{"formula": "hexagonal titanium cobalt germanide TiCo6Ge6", "sg": "#191", "xc": "r²SCAN+rVV10", "electronic DOS in a window of about ±0.4 eV centered on the Fermi energy [states/eV per atom]": 0.630}
{"formula": "Mo2Re2S7Se", "sg": "P3m1", "xc": "rVV10", "electronic DOS in a window of about ±0.4 eV centered on the Fermi energy [states/eV per atom]": 0.561}
{"formula": "Sc3Co2Zn", "sg": "P4/mmm", "case": "spins alternating (110) planes", "xc": "HSE06 hybrid DFT", "electronic DOS in a window of about ±0.4 eV centered on the Fermi energy [states/eV per atom]": 0.425, "highest spin magnetic moment among all atomic sites [μ_B]": 1.797}
{"formula": "Ca2SiTe4", "sg": "Imma", "case": "Imma order with 46% unlike pairs", "xc": "DFT-LDA", "electronic DOS in a window of about ±0.4 eV centered on the Fermi energy [states/eV per atom]": 0.465}
{"formula": "Ge13C", "sg": "Imm2", "xc": "DFT (PBEsol)", "electronic DOS in a window of about ±0.4 eV centered on the Fermi energy [states/eV per atom]": 0.081}
{"formula": "tetragonal intermetallic Ca4ZnCd", "sg": "#129", "xc": "r2SCAN meta-GGA", "electronic DOS in a window of about ±0.4 eV centered on the Fermi energy [states/eV per atom]": 0.721}
{"formula": "triclinic intermetallic Mn5FePt2Ni8", "sg": "#2", "xc": "HSEsol", "electronic DOS in a window of about ±0.4 eV centered on the Fermi energy [states/eV per atom]": 0.299, "spin polarization ratio near the Fermi energy [%]": -31.99, "highest spin magnetic moment among all atomic sites [μ_B]": 3.935}
{"formula": "tetragonal intermetallic Mg3WPt12", "sg": "#123", "xc": "r2SCAN meta-GGA", "electronic DOS in a window of about ±0.4 eV centered on the Fermi energy [states/eV per atom]": 0.642}